Within r2SCAN meta-GGA, Ba2Ir3O8 in C2/m, #12 (-1.2% biaxial strain in the (001) plane) is found to have a longest Ir bond length in the first coordination shell of 2.107 Å and an out-of-plane strain normal to (001) of 1.209 %.
BaOsN3 in Pmc21 was studied in mBEEF, where its near-Fermi-level density of states (DOS, window half-width ≈ 0.2 eV) equals 0.148 states/eV per atom.